r2SCAN, harmonic run on Fr2CsH3 (P-3m1) finished: square root of the one-axis MSD of hydrogen atoms at 298 K calculated with the r²SCAN functional = 0.240 Å
r2SCAN, harmonic run on tetragonal strontium magnesium bismuth hydride SrMgBiH (P4/nmm), element: H finished: square root of the one-axis MSD of hydrogen atoms at 298 K calculated with the r²SCAN functional = 0.169 Å